Calculated properties

When chalcopyrite AgAlTe2 is calculated with HSEsol, the formation enthalpy is -0.5 eV atom⁻¹.

We ran r2SCAN meta-GGA on InZr3N2 (P63/mmc) and found that its formation enthalpy is -1.4 eV atom⁻¹.